DFT results

crystal  symmetry  case  method  remark  result
SnS2  -  sheet  r²SCAN+D3(BJ)  -  electron affinity 5.13 eV
Ga2AlInO6  Pm  2/2 superlattice  PBEsol  -  theoretical electronic band gap 1.89 eV
CsRbBr2  P4/mmm  3 + 3 superlattice  PET-MAD-S 1.6+D3(BJ) (machine-learned potential)  -  atomic volume 36.8 Å³ per atom
VSSe  -  two-dimensional crystal, bilayer, 180° twist, Se on top of Se  PBE+D3(BJ)  -  cell parameter a 3.222 Å; average nearest-neighbor distance 2.386 Å; separation of the outermost nuclei along the surface normal 8.973 Å; distance between the centres of the two layers 5.909 Å
ScVAlAs  Pmn21  -  PBEsol  -  cell parameter a 3.734 Å; b lattice parameter 6.719 Å; lattice constant c 5.187 Å; density 5.048 g/cm3; average nearest-neighbor distance 2.563 Å; mean nearest-neighbour (NN) distance of aluminum for a coordination number of 10 2.721 Å
LuSbPNF2  Pm  2/2 superlattice  PBE  -  density 5.751 g/cm3; average nearest-neighbor distance 2.152 Å; cell parameter a 7.081 Å; b lattice parameter 3.756 Å; lattice constant c 8.324 Å; interaxial angle β in the conventional cell 98.01 °
WSTe  -  two-dimensional crystal, 180°-twisted bilayer, S-on-W stacking  r2SCAN  doubtful  ionization potential 3.10 eV
WTe2  -  two-dimensional crystal, bilayer, parallel stacking, Te over Te  rev-vdW-DF2  -  adhesion energy between the two layers 0.203 J/m²
InTe  -  two-dimensional crystal  optB86b-vdW  -  theoretical smallest valence-to-conduction band gap at the same k-point 1.676 eV
IrNiPtCu3  P3m1  1 + 1 superlattice  AM05  -  net magnetic moment μ 0.17 μB/atom
ZrSnS3Te  P21  4/4 superlattice  r2SCAN  -  conduction-band effective mass 1.03 m0
FeCoB2  Amm2  -  PBEsol  -  formation energy from the elements -0.45 eV per atom